Calculated properties

Formula	Symmetry	Case	Theory	Remark	Result
SrCuO2	Cmcm	Mo-for-Cu substitution (Mo_Cu), 1 in 8	r2SCAN meta-GGA	-	lattice constant a 3.622 angstrom; lattice parameter b 16.21 angstrom; lattice constant c 4.007 angstrom; doped-site bond distance d_avg, averaged over the 4 nearest neighbours 1.879 angstrom; per-atom volume change ΔV/V0 3.151 %
Nb2SC MAX phase	P63/mmc	(11-20) surface, 8.2 Å film	r2SCAN meta-GGA	-	average nearest-neighbor distance ⟨dNN⟩ 2.243 angstrom; geometric slab thickness excluding atomic radii 7.133 angstrom; min. internuclear distance 2.103 angstrom
4Hc-tantalum diselenide	-	-	HSE12	-	density of states within about 0.4 eV of the Fermi energy 0.514 states/eV per atom
Ti3HfCN3	Pm-3m	Zr-for-Hf substitution (Zr_Hf), 1 in 4	r2SCAN+SOC	-	substitution energy 0.2 eV
WCoRh	Imm2	-	DFT (PBEsol)	-	density of states within about 0.4 eV of the Fermi energy 1.137 states/eV per atom; spin polarization near EF -19.61 %; largest local magnetic moment (spin contribution) 0.604 μ_B
SrCaSi	F-43m	-	HSE03	-	theoretical largest energy gap near the Fermi level 0.719 eV; theoretical energy separation between the highest filled and lowest empty states 0.719 eV
Mg3BN3	P63/mmc	Se substituting for B, 12.5% Se	B3LYP	doubtful	theoretical largest energy gap near the Fermi level 1.819 eV
β-molybdenum digermanide	I4/mmm	Y-for-Mo substitution (Y_Mo), 1 in 9	DFT (PBEsol)	-	substitution energy 0.5 eV
Au5Ag	Cmmm	-	DFT (PBEsol)	-	density of states within about 0.2 eV of the Fermi energy 0.298 states/eV per atom
Zn2Si3O8	C2/m	neutral Si interstitial, 26-atom cell, from the pure elements	optB88-vdW	doubtful: it includes the strain energy of another functional's geometry	E_f 3.5 eV
Pd2B	Pnnm	Al-for-Pd substitution (Al_Pd), 1 in 16	MS0	doubtful: it includes the strain energy of another functional's geometry	substitution energy 0.6 eV
NaLiMnS2	P1	neutral Li-on-Na antisite defect (Li_Na), 30-atom cell, from the pure elements	MACE-MPA-0 (machine-learned potential)	-	E_f 0.0 eV
Mg2Pd5Ag4Au	Cm	-	EAM (force field)	-	shear sound speed (polycrystalline) 1.675 km s⁻¹; Debye temperature from elastic constants 220.6 K
scandium antimonide	P63/mmc	neutral Sc-on-Sb antisite defect (Sc_Sb) (site 2 of 2), 32-atom cell	HSE12s	-	density of states within about 0.4 eV of the Fermi energy 0.338 states/eV per atom
SrIrIn4	Pmma	-	r2SCAN meta-GGA	-	atomic volume 24 Å³ per atom
h-boron nitride	-	nanosheet, 5 layers	HSEsol	-	VBM depth below vacuum 6.7 eV
IrRh3Cu3	P63/m	neutral missing Rh atom (V_Rh), 28-atom cell	DFT (PBEsol)	-	density of states within about 0.4 eV of the Fermi energy 1.036 states/eV per atom
Sc3P	Pnma	neutral missing P atom (V_P), 32-atom cell, Sc-rich	HSE06 hybrid DFT	doubtful: it includes the strain energy of another functional's geometry	E_f 0.7 eV
NaFeH3(11-20) slab	P63/mmc	5.0 Å film	DFT (PBEsol)	-	surface energy σ 0.4 J/m^2
BiSbSSe2	P2/m	-	rVV10	-	E_f -0.4 eV per atom
V5Cr3(110) slab	P4/mmm	4.1 Å film	HSE06 hybrid DFT	-	work function 4.8 eV
TiAl7	Fm-3m	neutral Ti-on-Al antisite defect (Ti_Al) (next to 10 Al and 2 Ti), 32-atom cell	HSE06 hybrid DFT	-	density of states within about 0.4 eV of the Fermi energy 0.462 states/eV per atom
Mg11YCu	C2/m	neutral Cu-on-Mg antisite defect (Cu_Mg) (next to 1 Cu, 12 Mg and 1 Y), 52-atom cell	r2SCAN meta-GGA	-	density of states within about 0.4 eV of the Fermi energy 0.466 states/eV per atom
ScHfPt4In2	P-6m2	neutral In-on-Pt antisite defect (In_Pt) (next to 1 Hf, 3 In, 4 Pt and 3 Sc), 32-atom cell	r2SCAN+SOC	-	density of states within about 0.4 eV of the Fermi energy 0.418 states/eV per atom